First-principles data

formula & symmetry & theory & result \\
\hline
TaPd3Au & C2/m & r2SCAN & average net Bader charge per Ta atom 1.65 e; average net Bader charge per Pd atom -0.38 e; average net Bader charge per Au atom -0.51 e \\
Y2HfO5 & Cmcm & r2SCAN & average net Bader charge per Y atom 2.22 e; average net Bader charge per Hf atom 2.70 e; average net Bader charge per O atom -1.43 e \\
Ti6IrSn & Pm-3 & r2SCAN & average net Bader charge per Ti atom 0.79 e; average net Bader charge per Ir atom -3.02 e; average net Bader charge per Sn atom -1.72 e \\
CaRu3B2 & P6/mmm & r2SCAN & average net Bader charge per Ca atom 1.33 e; average net Bader charge per Ru atom -0.25 e; average net Bader charge per B atom -0.29 e \\
HfNiGa4 & Cmcm & r2SCAN & average net Bader charge per Hf atom 1.51 e; average net Bader charge per Ni atom -0.78 e; average net Bader charge per Ga atom -0.18 e \\
La8As3Te4Se & R-3m & r²SCAN+rVV10 & average net Bader charge per La atom 1.56 e; average net Bader charge per As atom -1.84 e; average net Bader charge per Te atom -1.37 e; average net Bader charge per Se atom -1.51 e \\
BaPtAuSn2 & P4/nmm & r2SCAN & average net Bader charge per Ba atom 1.30 e; average net Bader charge per Pt atom -1.35 e; average net Bader charge per Au atom -0.82 e; average net Bader charge per Sn atom 0.43 e \\
Rb4LiF6 & Cc & r2SCAN & average net Bader charge per Rb atom 0.90 e; average net Bader charge per Li atom 0.90 e; average net Bader charge per F atom -0.75 e \\
SrHg & Pm-3m & r2SCAN & average net Bader charge per Sr atom 1.31 e; average net Bader charge per Hg atom -1.31 e \\
Cu2NbGe & P4/mmm & r2SCAN & average net Bader charge per Cu atom -0.25 e; average net Bader charge per Nb atom 1.05 e; average net Bader charge per Ge atom -0.55 e \\
PbRe2O8 & P31m & r2SCAN & average net Bader charge per Pb atom 1.63 e; average net Bader charge per Re atom 2.96 e; average net Bader charge per O atom -0.94 e \\
LiTl4F5 & I4/m & r2SCAN & average net Bader charge per Li atom 0.92 e; average net Bader charge per Tl atom 0.80 e; average net Bader charge per F atom -0.82 e \\